First-principles data

Compound & System & Method & Remark & Mean initial-state W 4f binding energy shift of 2 atoms at 2.4 Å from the defect centre, relative to the pristine crystal [eV] & Initial-state Se 3d core-level binding energy shift relative to the pristine crystal for an atom 2.5 Å from the defect center [eV] & Mean initial-state Se 3d binding energy shift of 2 atoms at 2.8 Å from the defect centre, relative to the pristine crystal [eV] & Mean initial-state Se 3d binding energy shift of 2 atoms at 3.3 Å from the defect centre, relative to the pristine crystal [eV] & Mean initial-state W 4f binding energy shift of 2 atoms at 3.5 Å from the defect centre, relative to the pristine crystal [eV] & Mean initial-state Se 3d binding energy shift of 2 atoms at 3.5 Å from the defect centre, relative to the pristine crystal [eV] \\
\hline
2H-Se2W & Se-site N complexed with W-site Ta, 2H structure, lattice parameters fixed at measured values, net charge 0 & DFT (r2SCAN) & such values missed their lab check, which had only other elements & 0.02 & -0.39 & -0.24 & -0.28 & -0.09 & -0.09 \\